Calculated properties

HSE run on V2SiO5 in I41/amd, no. 141, -4.5% uniaxial deformation along [001] finished: theoretical band gap = 2.24 eV